Calculated properties

DFT (PBEsol) gives diffusion of interstitial nickel in anatase titanium dioxide [I41/amd] (path: the lowest for long-range travel, charge +2) (remark: a rival form or path lies close; the supercell may bias an open shell's anisotropy; not checked against measurements) a lowest eigenvalue of the saddle-point elastic dipole tensor relative to the orientation-averaged ground state (positive for lattice expansion) of -5.5 eV, a middle eigenvalue of ΔP = P_saddle − ⟨P_ground state⟩, with ⟨ ⟩ the average over orientations (positive for lattice expansion) of 0.7 eV and a largest eigenvalue of ΔPij = Pij(saddle) − ⟨Pij(ground state)⟩ averaged over orientations (positive for lattice expansion) of 5.1 eV.
r2SCAN meta-GGA gives diffusion of interstitial antimony in zinc-blende gallium phosphide (path: the lowest for long-range travel, charge +1) (remark: a rival form or path lies close; not checked against measurements) a lowest eigenvalue of the saddle-point elastic dipole tensor relative to the orientation-averaged ground state (positive for lattice expansion) of -9.8 eV, a middle eigenvalue of ΔP = P_saddle − ⟨P_ground state⟩, with ⟨ ⟩ the average over orientations (positive for lattice expansion) of -2.9 eV and a largest eigenvalue of ΔPij = Pij(saddle) − ⟨Pij(ground state)⟩ averaged over orientations (positive for lattice expansion) of 6.8 eV.
DFT (PBEsol) gives V_{Ca}-mediated Li_{Ca} diffusion in CaF2 (calcium fluoride) [Fm-3m] (path: the lowest for long-range travel, charge -3) (remark: the pair may not be bound; not checked against measurements) a lowest eigenvalue of the saddle-point elastic dipole tensor relative to the orientation-averaged ground state (positive for lattice expansion) of -2.8 eV, a middle eigenvalue of ΔP = P_saddle − ⟨P_ground state⟩, with ⟨ ⟩ the average over orientations (positive for lattice expansion) of 4.1 eV and a largest eigenvalue of ΔPij = Pij(saddle) − ⟨Pij(ground state)⟩ averaged over orientations (positive for lattice expansion) of 12.0 eV.
DFT (PBEsol) predicts that diffusion of interstitial sulfur in beta-silicon carbide (path: the lowest for long-range travel, charge +2) (remark: not checked against measurements) has a lowest eigenvalue of the saddle-point elastic dipole tensor relative to the orientation-averaged ground state (positive for lattice expansion) of -13.2 eV, a middle eigenvalue of ΔP = P_saddle − ⟨P_ground state⟩, with ⟨ ⟩ the average over orientations (positive for lattice expansion) of -6.7 eV and a largest eigenvalue of ΔPij = Pij(saddle) − ⟨Pij(ground state)⟩ averaged over orientations (positive for lattice expansion) of 8.2 eV.
RPBE predicts that Pt migration by the vacancy mechanism in Ag [Fm-3m] (path: the lowest for long-range travel, on Ag's site, paired with a vacancy of Ag) (remark: a rival form or path lies close; the same calculation in PBEsol missed its lab check) has a lowest eigenvalue of the saddle-point elastic dipole tensor relative to the orientation-averaged ground state (positive for lattice expansion) of -0.5 eV, a middle eigenvalue of ΔP = P_saddle − ⟨P_ground state⟩, with ⟨ ⟩ the average over orientations (positive for lattice expansion) of 0.7 eV and a largest eigenvalue of ΔPij = Pij(saddle) − ⟨Pij(ground state)⟩ averaged over orientations (positive for lattice expansion) of 5.8 eV.
DD-r2SCAN predicts that diffusion of interstitial arsenic in C (carbon) [Fd-3m] (path: the lowest for long-range travel, charge -1) (remark: a change of spin could lower the barrier; a rival form or path lies close; the same calculation in r2SCAN missed its lab check) has a lowest eigenvalue of the saddle-point elastic dipole tensor relative to the orientation-averaged ground state (positive for lattice expansion) of -26.1 eV, a middle eigenvalue of ΔP = P_saddle − ⟨P_ground state⟩, with ⟨ ⟩ the average over orientations (positive for lattice expansion) of -17.4 eV and a largest eigenvalue of ΔPij = Pij(saddle) − ⟨Pij(ground state)⟩ averaged over orientations (positive for lattice expansion) of 61.5 eV.
HSE06 hybrid DFT predicts that diffusion of interstitial zinc in rhombohedral perovskite LAO (path: the lowest for long-range travel, charge +2) (remark: rough, as the host's stress is far from linear; not checked against measurements) has a lowest eigenvalue of the saddle-point elastic dipole tensor relative to the orientation-averaged ground state (positive for lattice expansion) of -9.8 eV, a middle eigenvalue of ΔP = P_saddle − ⟨P_ground state⟩, with ⟨ ⟩ the average over orientations (positive for lattice expansion) of -6.4 eV and a largest eigenvalue of ΔPij = Pij(saddle) − ⟨Pij(ground state)⟩ averaged over orientations (positive for lattice expansion) of 28.3 eV.
DFT (PBEsol) gives Ca migration by the vacancy mechanism in BN [F-43m] (path: the lowest for long-range travel, on B's site, paired with a vacancy of B, charge -4) (remark: not checked against measurements) a lowest eigenvalue of the saddle-point elastic dipole tensor relative to the orientation-averaged ground state (positive for lattice expansion) of -24.9 eV, a middle eigenvalue of ΔP = P_saddle − ⟨P_ground state⟩, with ⟨ ⟩ the average over orientations (positive for lattice expansion) of 1.4 eV and a largest eigenvalue of ΔPij = Pij(saddle) − ⟨Pij(ground state)⟩ averaged over orientations (positive for lattice expansion) of 24.8 eV.
r2SCAN meta-GGA gives diffusion of interstitial ruthenium in cubic yttria [Ia-3] (path: the lowest for long-range travel, charge +2) (remark: a change of spin could lower the barrier; the supercell may bias an open shell's anisotropy; a doubtful electronic state; not checked against measurements) a lowest eigenvalue of the saddle-point elastic dipole tensor relative to the orientation-averaged ground state (positive for lattice expansion) of -9.2 eV, a middle eigenvalue of ΔP = P_saddle − ⟨P_ground state⟩, with ⟨ ⟩ the average over orientations (positive for lattice expansion) of 2.4 eV and a largest eigenvalue of ΔPij = Pij(saddle) − ⟨Pij(ground state)⟩ averaged over orientations (positive for lattice expansion) of 14.4 eV.
DFT (PBEsol) gives diffusion of interstitial zinc in alpha-quartz germania (path: the lowest for long-range travel along one line, charge +2) (remark: a rival form or path lies close; not checked against measurements) a lowest eigenvalue of the saddle-point elastic dipole tensor relative to the orientation-averaged ground state (positive for lattice expansion) of -2.1 eV, a middle eigenvalue of ΔP = P_saddle − ⟨P_ground state⟩, with ⟨ ⟩ the average over orientations (positive for lattice expansion) of -2.1 eV and a largest eigenvalue of ΔPij = Pij(saddle) − ⟨Pij(ground state)⟩ averaged over orientations (positive for lattice expansion) of 2.7 eV.
DFT (PBEsol) gives diffusion of interstitial cobalt in B1 magnesium oxide (path: the lowest for long-range travel, charge +1) (remark: a rival form or path lies close; the supercell may bias an open shell's anisotropy; not checked against measurements) a lowest eigenvalue of the saddle-point elastic dipole tensor relative to the orientation-averaged ground state (positive for lattice expansion) of -12.0 eV, a middle eigenvalue of ΔP = P_saddle − ⟨P_ground state⟩, with ⟨ ⟩ the average over orientations (positive for lattice expansion) of 2.1 eV and a largest eigenvalue of ΔPij = Pij(saddle) − ⟨Pij(ground state)⟩ averaged over orientations (positive for lattice expansion) of 11.4 eV.
r2SCAN meta-GGA predicts that Co migration by the interstitial mechanism in monoclinic ZrO2 [P21/c] (path: the lowest for long-range travel within one plane, charge +3) (remark: a change of spin could lower the barrier; a rival form or path lies close; the supercell may bias an open shell's anisotropy; not checked against measurements) has a lowest eigenvalue of the saddle-point elastic dipole tensor relative to the orientation-averaged ground state (positive for lattice expansion) of 6.8 eV, a middle eigenvalue of ΔP = P_saddle − ⟨P_ground state⟩, with ⟨ ⟩ the average over orientations (positive for lattice expansion) of 15.7 eV and a largest eigenvalue of ΔPij = Pij(saddle) − ⟨Pij(ground state)⟩ averaged over orientations (positive for lattice expansion) of 28.8 eV.
DFT (PBEsol) gives diffusion of interstitial gallium in cubic indium phosphide [F-43m] (path: the lowest for long-range travel, charge +1) (remark: the same calculation in r2SCAN missed its lab check) a lowest eigenvalue of the saddle-point elastic dipole tensor relative to the orientation-averaged ground state (positive for lattice expansion) of -5.7 eV, a middle eigenvalue of ΔP = P_saddle − ⟨P_ground state⟩, with ⟨ ⟩ the average over orientations (positive for lattice expansion) of 4.2 eV and a largest eigenvalue of ΔPij = Pij(saddle) − ⟨Pij(ground state)⟩ averaged over orientations (positive for lattice expansion) of 4.2 eV.
r2SCAN meta-GGA gives diffusion of interstitial beryllium in zircon-type ZrSiO4 (path: the lowest for long-range travel along one line, charge +2) (remark: not checked against measurements) a lowest eigenvalue of the saddle-point elastic dipole tensor relative to the orientation-averaged ground state (positive for lattice expansion) of -3.0 eV, a middle eigenvalue of ΔP = P_saddle − ⟨P_ground state⟩, with ⟨ ⟩ the average over orientations (positive for lattice expansion) of 1.0 eV and a largest eigenvalue of ΔPij = Pij(saddle) − ⟨Pij(ground state)⟩ averaged over orientations (positive for lattice expansion) of 4.1 eV.
HSE06 hybrid DFT gives V_{Sc}-mediated Fe_{Sc} diffusion in C-type scandia (path: the lowest for long-range travel, charge -3) (remark: a rival form or path lies close; the supercell may bias an open shell's anisotropy; not checked against measurements) a lowest eigenvalue of the saddle-point elastic dipole tensor relative to the orientation-averaged ground state (positive for lattice expansion) of -8.9 eV, a middle eigenvalue of ΔP = P_saddle − ⟨P_ground state⟩, with ⟨ ⟩ the average over orientations (positive for lattice expansion) of -1.4 eV and a largest eigenvalue of ΔPij = Pij(saddle) − ⟨Pij(ground state)⟩ averaged over orientations (positive for lattice expansion) of 5.4 eV.
DFT (PBEsol) predicts that Cr migration by the interstitial mechanism in zinc-blende ZnS [F-43m] (path: the lowest for long-range travel, charge +1) (remark: not checked against measurements) has a lowest eigenvalue of the saddle-point elastic dipole tensor relative to the orientation-averaged ground state (positive for lattice expansion) of 0.1 eV, a middle eigenvalue of ΔP = P_saddle − ⟨P_ground state⟩, with ⟨ ⟩ the average over orientations (positive for lattice expansion) of 3.4 eV and a largest eigenvalue of ΔPij = Pij(saddle) − ⟨Pij(ground state)⟩ averaged over orientations (positive for lattice expansion) of 3.4 eV.